Simulation summary

Within GGA-PBEsol, the (110) facet of AuCu2 intermetallic (space group I4/mmm) (10.8 Å film) is found to have a work function Φ of 5.06 eV.
Sc6Sn2N (scandium tin nitride) (space group Fm-3m) was studied in r²SCAN, where its density of states within about 0.4 eV of the Fermi energy equals 1.034 states/eV per atom.
The (110) facet of Sc4AuSe3 (scandium gold selenide) (space group P2/c) (9.8 Å film) was studied in HLE17, where its calculated E_gap equals 0.00 eV.
Within PET-OMAD-S+D3(BJ) (machine-learned potential), the (010) surface of In2GaP2As (space group Cm) (4.1 Å film) is found to have a surface energy γ of 0.81 J m⁻².
Within WC, the (100) facet of Mg3WRh4 intermetallic (space group I4/mmm) (10.9 Å film) is found to have a work function Φ of 4.14 eV.
The (10-10) facet of PtCu2 intermetallic (space group P-3m1) (6.9 Å film) was studied in MEAM (force field), where its surface energy γ equals 1.64 J m⁻².
The neutral V_Zn defect (site 2 of 6) in Mg3Zn8Ga intermetallic (space group Cm) (36-atom cell, from the pure elements) was studied in r2SCAN+D3(BJ)-ATM, where its ΔEf equals 0.46 eV.
Within GGA-PBEsol, VW3Rh8 intermetallic (space group C2/m) (remark: doubtful: it relaxed to a cell whose proportions differ from the given one's by over 8%) is found to have a speed of sound (longitudinal, polycrystalline) of 5.747 km/s, a speed of sound (shear waves, polycrystal) of 3.097 km/s and a θD^el of 427.0 K.